formula, space group, functional, remark, result
LaZn₂AlGe, Imm2, PBEsol+D3(BJ), -, volume 18.3 Å³ per atom
MgCo₂Al₃, P4/mmm, SCAN, doubtful: it includes the strain energy of another functional's geometry, formation energy -0.41 eV per atom
SnPt₃Te₈, C2/m, r²SCAN+D3(BJ)-ATM, -, formation energy -0.36 eV per atom
PdInSn, F4̄3m, r²SCAN+D3(BJ)-ATM, -, formation energy -0.45 eV per atom